Computed values

Mo3 Nb2 Ti3 (Immm) | r²SCAN | mean atomic volume: 16.4 A^3/atom
TlOsBr6 (C2/c) | r2SCAN+rVV10 | ∂E_g/∂p: -173 meV/GPa | calculated volume deformation potential of the band gap a_V: 2.42 eV | calculated hydrostatic deformation potential of the lowest direct gap (dE/d ln V): 2.42 eV | fractional change in magnetic moment per fractional change in volume: 0.49 | bulk modulus B: 14.0 GPa
SrCo6As4 (P-6m2) | r²SCAN | mean atomic volume: 13.9 A^3/atom
F5 Mg1 Ni1 (C2/c) | r2SCAN+U | energy above the ground-state hull: 43 meV per atom | density: 3.67 g/cm³
Mg3Cu8Ge (R3m) | r²SCAN | small-sphere absorption in water over the 400–700 nm range: 17 μm²/μm³ | small-sphere absorption in water over the 700–1350 nm range: 3.8 μm²/μm³
CaCo2F6 (P-31m) | r2SCAN+U | bulk-to-shear modulus ratio: 2.69 | P-wave velocity V_P: 5.70 km s⁻¹ | transverse sound velocity: 2.84 km s⁻¹ | mean acoustic wave velocity: 3.19 km s⁻¹ | Debye temperature: 403 K | glass limit of κ_lat: 1.1 W/m·K
As2 Pt1 S3 Y6 (C2/m) | r²SCAN | main component V_zz of the EFG tensor at As: 1.57 ×10²¹ V/m² | EFG asymmetry parameter η at the As site: 0.76 | magnitude of C_Q(As): 11.8 MHz | highest As NQR frequency: 6.45 MHz
La2 O11 Te4 (C2/c) | r2SCAN+SOC | spin-orbit-induced spin splitting in the valence band: 0.00 meV | coefficient α of the SOC-induced valence-band spin splitting: 0.00 eV Å | conduction-band spin splitting: 0.00 meV | CB spin-splitting coefficient α: 0.00 eV Å
Pb5ZrTi4O15 (Cmm2) | HSE06 | calculated bandgap energy: 3.21 eV
Au1 P2 Sc1 (P4/nmm) | r²SCAN | reflectivity (450 nm): 47 % | reflectivity (550 nm): 55 % | reflectivity (633 nm): 53 % | reflectivity (650 nm): 53 %
Br1 Cl1 Fr1 H1 (Pm) | r2SCAN+SOC | spin-orbit-induced spin splitting in the valence band: 1 meV | conduction-band spin splitting: 0.00 meV
Au3 La1 Y1 (Cmcm) | r²SCAN | intraband plasma frequency: 3.48 eV | r.m.s. Fermi speed: 3.76 ×10⁵ m/s | interconnect figure of merit ρλ: 16.8 ×10⁻¹⁶ Ω m² | lowest plasma frequency ω_p: 2.75 eV | maximum plasma frequency: 3.99 eV | ρλ product along the best axis: 12.7 ×10⁻¹⁶ Ω m²